Q: What does PET-OMat-S (machine-learned potential) give for neutral antisite Se on the Sn sublattice (site 2 of 2) in trigonal GeSe3Sn2 in P3m1 (24-atom simulation cell, with respect to the elemental phases)?
A: The E_form is 1.74 eV.